Calculated properties

Ba3Sc2Bi4 (C2/m), (010) surface, 4.9 Å film / PBEsol / mean distance to the closest neighbouring atom 2.997 Å / slab thickness between the outermost nuclei 3.638 Å / closest atom–atom distance 2.761 Å